Relaxed structures from a DFT study of B substituting for Si at the Σ3 (112)[1-10] symmetric tilt grain boundary in diamond-cubic Si

They can include metastable forms and reference structures, such as a clean host or a free molecule. Learned potentials proposed many of the starting structures, and made any amorphous part.

A periodic cell (BSi223, charge -1), relaxed in r2SCAN:
224
Lattice="11.549 9.4297 0 -3.8497 9.4297 0 0 0 31.8957" pbc="T T T"
Si -2.779 10.25 0.081
Si 0.857 10.247 0.08
Si 8.557 10.247 0.08
Si 4.921 10.25 0.082
Si 2.887 11.468 0.442
Si 10.586 11.469 0.443
Si -0.96 11.705 0.494
Si 6.741 11.705 0.495
Si 0.894 6.321 1.679
Si 4.879 6.322 1.675
Si -2.189 8.619 1.724
Si 0.267 8.62 1.732
Si 5.512 8.618 1.723
Si 7.968 8.62 1.733
Si 4.744 15.75 1.679
Si 8.73 15.752 1.674
Si -0.965 2.996 2.675
Si 2.889 3.182 2.695
Si 2.888 5.582 2.74
Si 2.883 12.425 2.673
Si 6.74 12.611 2.696
Si 6.739 15.012 2.74
Si -0.965 5.378 2.781
Si 2.884 14.807 2.779
Si 0.988 2.34 3.822
Si 0.935 11.767 3.833
Si 4.837 11.768 3.818
Si 8.635 11.767 3.834
Si -2.81 9.413 3.872
Si 0.877 9.41 3.892
Si 4.889 9.412 3.869
Si 8.578 9.41 3.893
Si 2.893 8.64 4.915
Si 6.745 18.069 4.919
Si -0.967 6.227 5.001
Si 6.731 6.225 4.998
Si 2.889 6.282 4.986
Si 6.739 15.711 4.986
Si -0.978 8.598 5.095
Si 6.721 8.597 5.089
Si 0.966 3.125 6.037
Si 4.814 12.552 6.032
Si 0.971 5.48 6.107
Si 4.8 5.473 6.114
Si 0.956 12.546 6.052
Si 8.657 12.546 6.055
Si 4.818 14.905 6.101
Si 8.652 14.902 6.115
Si -0.952 2.345 7.148
Si 2.895 11.775 7.144
Si 2.905 9.413 7.184
Si 10.607 9.412 7.189
Si -0.973 11.76 7.156
Si 6.724 11.757 7.151
Si -0.983 9.398 7.301
Si 6.715 9.395 7.293
Si 4.804 6.25 8.346
Si 0.972 6.268 8.333
Si 0.986 8.622 8.321
Si 8.681 8.611 8.31
Si 4.813 15.69 8.326
Si 8.656 15.678 8.347
Si -2.91 8.6 8.419
Si 4.787 8.601 8.407
Si -0.944 3.13 9.36
Si 2.874 3.13 9.363
Si 2.901 12.563 9.354
Si 6.716 12.553 9.358
Si -0.951 5.5 9.465
Si 2.88 5.496 9.483
Si 2.892 14.93 9.468
Si 6.725 14.92 9.469
Si 0.965 2.272 10.439
Si 4.804 11.702 10.437
Si 8.662 11.741 10.377
Si 0.966 11.765 10.401
Si 0.985 9.416 10.533
Si 8.67 9.399 10.52
Si -2.896 9.37 10.691
Si 4.799 9.368 10.673
Si -0.928 6.298 11.712
Si 2.87 6.304 11.729
Si 6.753 6.304 11.714
Si 6.699 15.726 11.71
Si -0.875 8.669 11.789
Si 2.819 8.673 11.814
Si 6.806 8.668 11.779
Si 10.504 8.661 11.803
Si 8.649 12.61 12.511
Si 0.973 12.662 12.531
Si 0.97 2.997 12.63
Si 4.799 12.439 12.625
Si 4.803 14.799 12.748
Si 8.657 14.933 12.721
Si 0.967 5.36 12.752
Si 4.816 5.556 12.811
Si 6.8 11.837 13.737
Si 10.499 11.845 13.732
Si 2.989 2.451 13.755
Si 2.802 11.871 13.764
Si -0.223 9.584 13.949
Si 9.839 9.561 13.949
Si 2.262 9.547 14.004
Si 7.353 9.524 13.986
Si 0.965 5.276 15.089
Si 4.803 14.711 15.085
Si 8.654 14.854 15.07
Si 4.814 5.635 15.196
Si -1.012 4.029 15.476
Si 2.979 4.094 15.484
Si 2.8 13.523 15.484
Si 6.77 13.456 15.478
Si -0.829 8.598 16.033
Si 10.444 8.588 16.035
Si 2.998 8.471 16.066
Si 6.616 8.467 16.065
Si 1.023 7.171 16.431
Si 8.589 7.168 16.435
Si -2.89 7.394 16.384
B 4.809 7.373 16.379
Si -1.042 3.088 17.618
Si 2.978 3.107 17.611
Si -0.217 10.238 17.649
Si 2.254 10.198 17.613
Si 7.358 10.186 17.628
Si 9.831 10.228 17.647
Si 2.813 12.526 17.607
Si 6.788 12.509 17.622
Si 4.814 6.525 18.368
Si 0.97 6.239 18.617
Si 4.793 15.676 18.625
Si 8.659 15.854 18.605
Si 0.967 3.834 18.66
Si 4.823 4.116 18.675
Si 4.798 13.277 18.667
Si 8.65 13.469 18.708
Si -0.93 7.088 19.745
Si 2.906 7.084 19.684
Si 6.712 7.087 19.702
Si 6.7 16.518 19.738
Si -0.868 9.448 19.801
Si 2.811 9.442 19.786
Si 6.811 9.441 19.816
Si 10.495 9.445 19.787
Si 0.955 0.789 20.817
Si 4.799 10.217 20.838
Si 0.962 3.146 20.905
Si 4.802 12.576 20.909
Si 8.661 12.631 20.926
Si 0.967 12.661 20.89
Si 0.983 10.282 20.993
Si 8.666 10.261 21.01
Si 2.898 6.314 21.911
Si 6.722 6.318 21.935
Si 6.728 15.738 21.95
Si -0.952 3.958 22.029
Si 2.883 3.961 22.01
Si -0.956 6.315 21.964
Si 2.89 13.394 22.028
Si 6.721 13.385 22.02
Si 0.985 7.111 23.039
Si 8.655 7.103 23.047
Si 4.799 7.086 23.054
Si -2.908 9.448 23.09
Si 4.788 9.448 23.103
Si 8.651 16.516 23.055
Si 0.983 9.475 23.197
Si 8.677 9.463 23.211
Si 2.881 3.174 24.234
Si 6.71 10.249 24.228
Si -0.986 10.251 24.217
Si 6.727 12.601 24.244
Si -0.958 3.183 24.26
Si 2.906 10.265 24.323
Si 10.608 10.261 24.319
Si 2.889 12.615 24.259
Si 0.981 6.313 25.252
Si 4.794 6.303 25.264
Si 4.818 15.739 25.259
Si 8.645 15.733 25.265
Si 0.973 3.945 25.38
Si 4.799 3.935 25.377
Si 4.817 13.373 25.386
Si 8.65 13.364 25.376
Si -0.962 7.119 26.288
Si 6.731 7.118 26.296
Si 2.887 7.16 26.343
Si 6.733 16.588 26.339
Si -0.98 9.463 26.43
Si 6.718 9.462 26.438
Si 2.894 9.493 26.59
Si 10.595 9.492 26.587
Si 0.994 3.138 27.625
Si 0.928 12.564 27.623
Si 4.841 12.566 27.63
Si 8.629 12.565 27.623
Si -2.818 10.201 27.712
Si 0.883 10.199 27.69
Si 4.88 10.201 27.716
Si 8.585 10.199 27.691
Si -0.961 6.238 28.422
Si 6.735 6.237 28.428
Si 2.886 6.427 28.531
Si 6.735 15.856 28.528
Si -0.964 3.918 28.649
Si 2.886 4.066 28.673
Si 2.884 13.346 28.652
Si 6.736 13.495 28.672
Si -2.81 7 29.652
Si 0.884 6.999 29.656
Si 4.888 7 29.658
Si 4.734 16.428 29.656
Si -2.195 9.29 29.864
Si 0.271 9.29 29.857
Si 5.505 9.29 29.867
Si 7.972 9.29 29.858
Si -0.963 3.998 31.002
Si 2.887 4.151 31.012
Si 2.886 13.427 31.004
Si 6.738 13.581 31.012
Si 0.916 5.401 31.416
Si 4.857 5.4 31.415
Si 4.766 14.83 31.416
Si 8.708 14.832 31.413

A periodic cell (BSi223, charge -1), relaxed in r2SCAN:
224
Lattice="11.549 9.4297 0 -3.8497 9.4297 0 0 0 31.8957" pbc="T T T"
Si -2.779 10.247 0.09
Si 0.858 10.243 0.087
Si 4.922 10.247 0.088
Si 8.559 10.244 0.087
Si 2.888 11.465 0.449
Si 10.588 11.466 0.455
Si -0.959 11.701 0.501
Si 6.742 11.701 0.501
Si 0.894 6.316 1.685
Si 4.88 6.318 1.679
Si -2.187 8.615 1.73
Si 0.268 8.615 1.737
Si 5.513 8.614 1.726
Si 7.968 8.616 1.736
Si 4.745 15.746 1.684
Si 8.73 15.748 1.681
Si -0.965 2.993 2.69
Si 2.889 3.178 2.701
Si 2.889 5.577 2.744
Si 2.883 12.422 2.68
Si 6.739 12.608 2.701
Si 6.739 15.008 2.744
Si -0.964 5.375 2.788
Si 2.884 14.803 2.784
Si 0.992 2.335 3.834
Si 0.934 11.763 3.838
Si 4.838 11.764 3.823
Si 8.631 11.764 3.845
Si -2.808 9.408 3.876
Si 0.878 9.406 3.895
Si 4.889 9.408 3.87
Si 8.578 9.406 3.896
Si 2.894 8.635 4.915
Si 6.745 18.066 4.92
Si -0.967 6.223 5.007
Si 6.729 6.222 5.002
Si 2.889 6.277 4.988
Si 6.738 15.707 4.989
Si -0.977 8.596 5.1
Si 6.721 8.594 5.092
Si 4.812 12.547 6.036
Si 0.973 3.118 6.051
Si 0.972 5.471 6.106
Si 4.799 5.468 6.118
Si 0.956 12.542 6.057
Si 8.646 12.542 6.068
Si 4.818 14.9 6.1
Si 8.649 14.898 6.117
Si -0.956 2.342 7.148
Si 2.894 11.77 7.145
Si 2.908 9.409 7.18
Si 10.607 9.409 7.188
Si -0.964 11.761 7.182
Si 6.711 11.755 7.174
Si -0.979 9.397 7.305
Si 6.713 9.393 7.295
Si 4.803 6.247 8.348
Si 0.972 6.259 8.328
Si 0.99 8.609 8.313
Si 8.681 8.606 8.305
Si 4.812 15.685 8.323
Si 8.651 15.676 8.347
Si -2.909 8.597 8.414
Si 4.788 8.596 8.406
Si -0.952 3.13 9.356
Si 2.892 3.128 9.398
Si 2.897 12.548 9.355
Si 6.691 12.548 9.39
Si -0.954 5.5 9.459
Si 2.877 5.501 9.489
Si 2.892 14.919 9.46
Si 6.721 14.914 9.468
Si 0.958 2.269 10.426
Si 0.986 11.747 10.441
Si 8.654 11.74 10.376
Si 1.002 9.4 10.52
Si 8.673 9.398 10.513
Si 4.776 11.711 10.493
Si -2.893 9.364 10.683
Si 4.793 9.375 10.664
Si -0.936 6.306 11.703
Si 2.869 6.317 11.734
Si 6.763 6.299 11.703
Si 6.678 15.703 11.711
Si 10.506 8.646 11.79
Si -0.866 8.674 11.777
Si 2.831 8.701 11.838
Si 6.803 8.662 11.758
Si 8.605 12.611 12.508
Si 0.971 3.013 12.603
Si 1.155 12.558 12.611
Si 0.961 5.37 12.732
Si 4.824 5.467 12.712
Si 4.556 12.364 12.717
Si 4.782 14.74 12.731
Si 8.65 14.934 12.708
Si 3.004 2.459 13.697
B 2.779 11.897 13.703
Si 6.702 11.857 13.7
Si 10.493 11.867 13.713
Si -0.213 9.621 13.919
Si 7.408 9.589 13.916
Si 9.874 9.578 13.926
Si 2.278 9.868 13.908
Si 0.961 5.287 15.067
Si 4.852 5.402 15.055
Si 4.758 14.663 15.062
Si 8.648 14.857 15.057
Si 2.825 13.274 15.287
Si -1.013 4.041 15.465
Si 2.94 4.047 15.458
Si 6.76 13.461 15.456
Si -0.846 8.628 16.003
Si 6.836 8.605 16.02
Si 10.462 8.589 16.018
Si 2.796 8.67 15.958
Si 8.636 7.128 16.419
Si 0.985 7.193 16.398
Si -2.882 7.402 16.366
Si 4.806 7.391 16.358
Si 2.817 12.529 17.531
Si -1.03 3.103 17.609
Si 2.959 3.111 17.606
Si 6.801 12.539 17.61
Si -0.258 10.244 17.662
Si 2.202 10.237 17.658
Si 7.427 10.239 17.663
Si 9.881 10.234 17.652
Si 0.971 6.264 18.6
Si 4.816 6.436 18.589
Si 4.791 13.269 18.643
Si 4.806 15.67 18.622
Si 8.669 15.867 18.596
Si 0.965 3.857 18.659
Si 4.832 4.053 18.677
Si 8.663 13.483 18.705
Si -0.927 7.096 19.747
Si 2.868 7.089 19.743
Si 6.711 16.518 19.739
Si 6.762 7.09 19.755
Si 2.813 9.443 19.8
Si 6.821 9.447 19.821
Si 10.508 9.445 19.796
Si -0.875 9.452 19.816
Si 0.956 0.795 20.835
Si 4.805 10.22 20.842
Si 0.961 3.154 20.904
Si 0.976 12.637 20.903
Si 4.802 12.578 20.895
Si 8.667 12.636 20.922
Si 0.982 10.265 21.014
Si 8.678 10.264 21.015
Si -0.95 3.96 22.035
Si 2.887 3.953 22.014
Si -0.953 6.316 21.968
Si 2.886 6.306 21.954
Si 6.742 6.313 21.974
Si 2.898 13.387 22.033
Si 6.723 13.384 22.015
Si 6.734 15.737 21.952
Si -2.894 7.088 23.06
Si 0.975 7.104 23.07
Si 4.803 7.086 23.066
Si 8.673 7.103 23.07
Si 4.793 9.448 23.108
Si -2.906 9.45 23.103
Si 0.984 9.465 23.217
Si 8.683 9.464 23.219
Si 2.884 3.169 24.241
Si -0.984 10.248 24.233
Si 6.715 10.248 24.234
Si 6.729 12.6 24.242
Si -0.955 3.183 24.266
Si 2.911 10.261 24.333
Si 10.611 10.262 24.331
Si 2.894 12.611 24.266
Si 0.978 6.307 25.277
Si 4.797 6.301 25.275
Si 4.828 15.736 25.277
Si 8.648 15.732 25.271
Si 0.975 3.94 25.39
Si 4.803 3.932 25.383
Si 4.822 13.37 25.392
Si 8.651 13.363 25.38
Si -0.964 7.116 26.304
Si 6.735 7.116 26.305
Si 2.889 7.157 26.354
Si -0.979 9.46 26.444
Si 6.721 9.46 26.444
Si 6.74 16.587 26.352
Si 2.897 9.49 26.599
Si 10.597 9.491 26.598
Si 0.996 3.134 27.634
Si 0.931 12.562 27.63
Si 4.845 12.563 27.636
Si 8.63 12.563 27.628
Si -2.816 10.198 27.724
Si 0.886 10.196 27.7
Si 4.883 10.198 27.724
Si 8.586 10.197 27.699
Si -0.962 6.234 28.436
Si 6.737 6.234 28.435
Si 2.889 6.424 28.541
Si 6.739 15.854 28.54
Si -0.963 3.913 28.657
Si 2.889 4.063 28.68
Si 2.887 13.344 28.657
Si 6.739 13.493 28.679
Si -2.808 6.997 29.666
Si 0.886 6.996 29.664
Si 4.891 6.997 29.665
Si 4.736 16.426 29.663
Si -2.193 9.287 29.875
Si 0.273 9.287 29.866
Si 5.508 9.287 29.874
Si 7.974 9.288 29.865
Si -0.961 3.993 31.011
Si 2.888 4.146 31.019
Si 2.888 13.423 31.01
Si 6.739 13.577 31.019
Si 0.917 5.397 31.423
Si 4.859 5.396 31.421
Si 4.767 14.826 31.423
Si 8.71 14.826 31.422

A periodic cell (BSi223, charge -1), relaxed in r2SCAN:
224
Lattice="11.549 9.4297 0 -3.8497 9.4297 0 0 0 31.8957" pbc="T T T"
Si -2.779 10.248 0.087
Si 0.858 10.245 0.085
Si 4.922 10.248 0.09
Si 8.556 10.245 0.087
Si 2.888 11.465 0.448
Si 10.586 11.465 0.448
Si -0.959 11.702 0.5
Si 6.741 11.703 0.506
Si 0.895 6.318 1.683
Si 4.88 6.319 1.68
Si -2.188 8.615 1.726
Si 0.268 8.617 1.735
Si 5.512 8.615 1.728
Si 7.967 8.617 1.737
Si 4.745 15.747 1.685
Si 8.729 15.748 1.679
Si -0.965 2.992 2.678
Si 2.89 3.179 2.701
Si 2.888 5.579 2.744
Si 2.885 12.422 2.679
Si 6.741 12.608 2.71
Si 6.74 15.009 2.747
Si -0.964 5.374 2.783
Si 2.885 14.804 2.784
Si 0.988 2.335 3.824
Si 0.937 11.764 3.837
Si 4.836 11.765 3.831
Si 8.641 11.764 3.845
Si -2.811 9.409 3.871
Si 0.879 9.407 3.893
Si 4.889 9.408 3.874
Si 8.579 9.407 3.897
Si 2.894 8.637 4.919
Si 6.745 18.068 4.921
Si -0.966 6.223 5
Si 6.732 6.222 5.001
Si 2.889 6.279 4.989
Si 6.742 15.708 4.992
Si -0.978 8.594 5.09
Si 6.721 8.593 5.094
Si 0.968 3.12 6.037
Si 4.81 12.547 6.048
Si 0.97 5.473 6.104
Si 4.801 5.47 6.115
Si 0.957 12.543 6.056
Si 8.669 12.542 6.068
Si 4.821 14.9 6.101
Si 8.656 14.898 6.118
Si -0.939 2.348 7.174
Si 2.903 9.41 7.188
Si 10.61 9.413 7.189
Si -0.972 11.757 7.153
Si 2.887 11.772 7.165
Si 6.73 11.753 7.153
Si -0.984 9.395 7.292
Si 6.715 9.392 7.298
Si 4.803 6.247 8.346
Si 0.969 6.26 8.327
Si 0.98 8.61 8.31
Si 8.685 8.607 8.307
Si 4.819 15.685 8.323
Si 8.664 15.677 8.348
Si -2.908 8.597 8.407
Si 4.785 8.597 8.412
Si -0.917 3.132 9.396
Si 2.874 3.119 9.359
Si 2.882 12.556 9.383
Si 6.729 12.55 9.358
Si -0.947 5.507 9.48
Si 2.876 5.489 9.474
Si 2.896 14.923 9.456
Si 6.732 14.916 9.464
Si 4.811 11.702 10.422
Si 8.674 11.736 10.379
Si 0.942 11.754 10.436
Si 0.994 2.279 10.494
Si 0.96 9.41 10.513
Si 8.677 9.389 10.518
Si -2.882 9.371 10.667
Si 4.788 9.371 10.679
Si -0.904 6.318 11.728
Si 2.851 6.31 11.714
Si 6.752 6.276 11.703
Si 6.716 15.723 11.704
Si 6.803 8.649 11.765
Si -0.885 8.703 11.811
Si 2.791 8.676 11.799
Si 10.527 8.658 11.784
Si 8.72 12.614 12.508
Si 4.801 12.441 12.604
Si 0.765 12.557 12.609
Si 1.212 2.937 12.715
Si 0.982 5.313 12.731
Si 4.792 5.466 12.707
Si 4.814 14.797 12.73
Si 8.681 14.937 12.711
Si -0.932 2.427 13.702
B 2.988 2.468 13.7
Si 2.766 11.888 13.697
Si 6.831 11.869 13.711
Si 2.133 9.622 13.927
Si 7.436 9.577 13.917
Si 9.904 9.59 13.925
Si -0.355 9.87 13.899
Si 4.767 5.395 15.049
Si 1.009 5.243 15.06
Si 4.809 14.708 15.067
Si 8.672 14.866 15.06
Si 2.94 3.845 15.285
Si -0.991 4.036 15.452
Si 2.83 13.473 15.458
Si 6.788 13.47 15.466
Si 2.761 8.623 16.004
Si 6.825 8.6 16.016
Si 10.479 8.606 16.022
Si -0.855 8.667 15.955
Si 0.947 7.163 16.386
Si 8.655 7.159 16.431
Si -2.868 7.417 16.367
Si 4.782 7.378 16.356
Si 2.952 3.098 17.531
Si -1.033 3.111 17.602
Si 2.812 12.538 17.604
Si 6.8 12.538 17.616
Si -0.277 10.234 17.665
Si 2.178 10.242 17.653
Si 7.422 10.236 17.661
Si 9.88 10.244 17.652
Si 0.974 3.85 18.634
Si 0.948 6.257 18.595
Si 4.801 6.433 18.59
Si 4.803 15.678 18.626
Si 8.663 15.871 18.593
Si 4.79 4.05 18.676
Si 4.802 13.278 18.667
Si 8.662 13.487 18.704
Si 2.848 7.092 19.733
Si 6.708 16.523 19.741
Si -0.938 7.09 19.754
Si 6.75 7.091 19.752
Si -0.883 9.445 19.819
Si 2.802 9.448 19.795
Si 6.814 9.448 19.82
Si 10.503 9.45 19.796
Si 0.951 0.795 20.835
Si 4.797 10.221 20.839
Si 0.962 3.155 20.887
Si 0.953 12.637 20.902
Si 4.803 12.579 20.911
Si 8.663 12.637 20.921
Si 0.97 10.266 21.013
Si 8.671 10.265 21.015
Si 2.875 6.309 21.947
Si -0.95 3.957 22.028
Si 2.873 3.956 22.017
Si -0.961 6.313 21.972
Si 6.734 6.314 21.971
Si 2.884 13.388 22.026
Si 6.724 13.386 22.023
Si 6.729 15.739 21.954
Si 0.968 7.105 23.07
Si 4.794 7.087 23.061
Si 8.666 7.104 23.069
Si 4.787 9.449 23.107
Si -2.912 9.451 23.103
Si 8.649 16.518 23.062
Si 0.978 9.466 23.216
Si 8.677 9.465 23.218
Si 2.876 3.171 24.242
Si -0.99 10.25 24.231
Si 6.709 10.249 24.233
Si 6.726 12.601 24.246
Si -0.958 3.182 24.262
Si 2.904 10.262 24.331
Si 10.605 10.261 24.331
Si 2.886 12.613 24.261
Si 0.973 6.308 25.276
Si 4.791 6.302 25.272
Si 4.822 15.737 25.276
Si 8.643 15.733 25.273
Si 0.969 3.941 25.391
Si 4.797 3.934 25.381
Si 4.815 13.371 25.389
Si 8.65 13.364 25.38
Si -0.969 7.118 26.304
Si 6.729 7.117 26.303
Si 2.885 7.158 26.353
Si -0.983 9.461 26.442
Si 6.716 9.461 26.444
Si 6.734 16.586 26.353
Si 2.893 9.492 26.598
Si 10.592 9.491 26.598
Si 0.991 3.134 27.635
Si 0.927 12.563 27.628
Si 4.84 12.564 27.634
Si 8.627 12.563 27.627
Si -2.82 10.199 27.723
Si 0.882 10.198 27.698
Si 4.879 10.199 27.724
Si 8.582 10.197 27.698
Si -0.966 6.235 28.434
Si 6.733 6.236 28.434
Si 2.886 6.425 28.54
Si 6.735 15.854 28.54
Si -0.966 3.915 28.656
Si 2.885 4.064 28.679
Si 2.883 13.345 28.657
Si 6.735 13.493 28.679
Si -2.812 6.998 29.665
Si 0.882 6.997 29.663
Si 4.888 6.999 29.665
Si 4.732 16.427 29.663
Si -2.195 9.288 29.873
Si 0.271 9.288 29.864
Si 5.505 9.289 29.874
Si 7.97 9.289 29.865
Si -0.964 3.994 31.009
Si 2.887 4.147 31.018
Si 2.886 13.425 31.01
Si 6.736 13.576 31.019
Si 0.915 5.397 31.422
Si 4.857 5.397 31.421
Si 4.765 14.828 31.422
Si 8.707 14.826 31.421

A periodic cell (BSi223, charge -1), relaxed in r2SCAN:
224
Lattice="11.549 9.4297 0 -3.8497 9.4297 0 0 0 31.8957" pbc="T T T"
Si -2.778 10.245 0.088
Si 0.858 10.242 0.085
Si 4.922 10.246 0.088
Si 8.558 10.243 0.085
Si 2.888 11.464 0.448
Si 10.587 11.464 0.449
Si -0.959 11.7 0.501
Si 6.741 11.701 0.5
Si 0.895 6.316 1.686
Si 4.88 6.318 1.683
Si -2.187 8.615 1.73
Si 0.269 8.616 1.738
Si 5.512 8.615 1.728
Si 7.967 8.616 1.737
Si 4.744 15.746 1.686
Si 8.73 15.747 1.687
Si -0.965 2.992 2.681
Si 2.89 3.178 2.701
Si 2.889 5.578 2.749
Si 2.885 12.422 2.679
Si 6.74 12.608 2.701
Si -0.962 5.374 2.792
Si 2.885 14.803 2.788
Si 6.737 15.008 2.751
Si 0.989 2.336 3.826
Si 0.936 11.764 3.837
Si 4.838 11.765 3.824
Si 8.635 11.764 3.84
Si -2.809 9.408 3.876
Si 0.88 9.407 3.897
Si 4.889 9.409 3.874
Si 8.578 9.407 3.897
Si 2.895 8.636 4.922
Si 6.744 18.066 4.92
Si -0.962 6.223 5.014
Si 6.731 6.222 5.008
Si 2.89 6.278 4.995
Si 6.735 15.707 4.999
Si -0.976 8.595 5.097
Si 6.721 8.594 5.096
Si 0.967 3.121 6.039
Si 4.815 12.55 6.036
Si 0.977 5.475 6.123
Si 4.801 5.47 6.126
Si 0.958 12.544 6.056
Si 8.656 12.544 6.06
Si 4.814 14.903 6.12
Si 8.652 14.9 6.121
Si 2.897 11.773 7.147
Si -0.952 2.343 7.151
Si 2.908 9.411 7.19
Si 10.605 9.409 7.188
Si -0.973 11.758 7.156
Si 6.724 11.755 7.157
Si -0.98 9.395 7.3
Si 6.714 9.393 7.299
Si 0.987 8.612 8.319
Si 8.682 8.607 8.311
Si 4.805 6.246 8.36
Si 0.985 6.26 8.355
Si -2.909 8.599 8.41
Si 4.788 8.598 8.417
Si 4.802 15.686 8.351
Si 8.656 15.678 8.352
Si -0.945 3.13 9.362
Si 2.877 3.13 9.36
Si 2.901 12.563 9.355
Si 6.716 12.552 9.364
Si -0.951 5.5 9.47
Si 2.897 5.496 9.521
Si 6.727 5.5 9.507
Si 6.725 14.919 9.475
Si 0.968 2.279 10.439
Si 4.802 11.704 10.441
Si 8.662 11.738 10.38
Si 0.967 11.752 10.384
Si 0.985 9.406 10.526
Si 8.671 9.393 10.519
Si -2.895 9.376 10.674
Si 4.799 9.372 10.682
Si -0.927 6.307 11.714
Si 6.7 15.726 11.715
Si 2.913 6.288 11.785
Si 6.709 6.281 11.775
Si 6.808 8.649 11.774
Si -0.885 8.674 11.774
Si 2.817 8.66 11.809
Si 10.516 8.661 11.789
Si 8.658 12.622 12.508
Si 0.965 12.657 12.5
Si 0.981 3.019 12.625
Si 4.79 12.443 12.629
Si 8.662 14.943 12.724
Si 0.971 5.38 12.752
Si 4.799 14.805 12.75
Si 4.812 5.518 12.981
Si 6.804 11.857 13.726
Si 10.516 11.864 13.723
Si 2.99 2.475 13.756
Si 2.781 11.896 13.764
Si -0.269 9.604 13.928
Si 2.196 9.59 13.949
Si 7.419 9.564 13.932
Si 9.887 9.578 13.929
B 4.811 5.4 15.05
Si 1.028 5.269 15.084
Si 4.741 14.695 15.082
Si 8.658 14.853 15.072
Si 3.141 4.186 15.433
Si 2.63 13.613 15.433
Si -0.978 4.037 15.473
Si 6.746 13.463 15.475
Si 2.83 8.546 16.005
Si 6.783 8.539 16.004
Si -0.858 8.614 16.02
Si 10.475 8.601 16.023
Si 4.807 7.128 16.211
Si 0.96 7.164 16.421
Si 8.652 7.157 16.423
Si -2.886 7.396 16.382
Si 2.793 12.561 17.55
Si -1.033 3.094 17.613
Si 2.988 3.14 17.555
Si 2.224 10.234 17.614
Si 7.391 10.204 17.642
Si 9.86 10.231 17.648
Si -0.246 10.259 17.638
Si 6.791 12.516 17.616
Si 4.815 6.404 18.544
Si 0.98 3.84 18.64
Si 0.96 6.243 18.613
Si 4.786 13.274 18.643
Si 4.805 15.674 18.619
Si 8.66 15.855 18.605
Si 4.819 4.034 18.729
Si 8.655 13.47 18.704
Si -0.933 7.093 19.747
Si 2.876 7.084 19.714
Si 6.744 7.079 19.736
Si 6.705 16.516 19.742
Si 2.811 9.445 19.775
Si 6.812 9.435 19.814
Si 10.502 9.442 19.791
Si -0.873 9.454 19.795
Si 0.957 0.789 20.824
Si 4.799 10.215 20.833
Si 0.967 3.147 20.891
Si 0.967 12.618 20.934
Si 4.798 12.574 20.893
Si 8.662 12.628 20.922
Si 0.981 10.251 21.007
Si 8.669 10.256 21.009
Si 2.887 6.306 21.935
Si -0.948 3.955 22.022
Si 2.879 3.951 22.021
Si -0.957 6.313 21.967
Si 6.734 6.308 21.961
Si 2.896 13.381 22.039
Si 6.719 13.379 22.013
Si 6.73 15.733 21.954
Si 0.977 7.095 23.064
Si 4.8 7.082 23.059
Si 8.665 7.097 23.065
Si -2.907 9.445 23.095
Si 4.789 9.444 23.102
Si 8.652 16.512 23.059
Si 0.983 9.455 23.211
Si 8.678 9.459 23.213
Si 2.878 3.167 24.244
Si -0.985 10.244 24.225
Si 6.711 10.245 24.229
Si 6.726 12.596 24.24
Si -0.955 3.179 24.258
Si 2.908 10.256 24.328
Si 10.608 10.257 24.322
Si 2.893 12.607 24.269
Si 0.978 6.301 25.272
Si 4.794 6.298 25.27
Si 4.823 15.733 25.273
Si 8.645 15.729 25.27
Si 0.97 3.935 25.392
Si 4.8 3.929 25.382
Si 4.821 13.366 25.394
Si 8.65 13.36 25.374
Si -0.965 7.113 26.301
Si 6.732 7.113 26.302
Si 6.736 16.584 26.349
Si 2.888 7.153 26.352
Si -0.98 9.457 26.438
Si 6.718 9.457 26.441
Si 2.895 9.486 26.596
Si 10.595 9.488 26.592
Si 0.992 3.13 27.636
Si 0.929 12.56 27.629
Si 4.844 12.561 27.637
Si 8.629 12.561 27.624
Si -2.818 10.195 27.72
Si 0.884 10.194 27.696
Si 4.881 10.195 27.722
Si 8.585 10.195 27.695
Si -0.963 6.233 28.434
Si 6.735 6.233 28.434
Si 2.887 6.421 28.54
Si 6.737 15.852 28.538
Si -0.966 3.912 28.657
Si 2.887 4.061 28.679
Si 2.885 13.342 28.657
Si 6.738 13.491 28.679
Si -2.81 6.995 29.665
Si 0.884 6.994 29.663
Si 4.889 6.995 29.665
Si 4.734 16.424 29.662
Si -2.194 9.285 29.872
Si 0.272 9.285 29.863
Si 5.506 9.285 29.872
Si 7.972 9.286 29.863
Si -0.963 3.993 31.01
Si 2.888 4.146 31.019
Si 2.887 13.423 31.01
Si 6.739 13.577 31.019
Si 0.916 5.396 31.424
Si 4.858 5.396 31.423
Si 4.767 14.826 31.424
Si 8.708 14.827 31.426
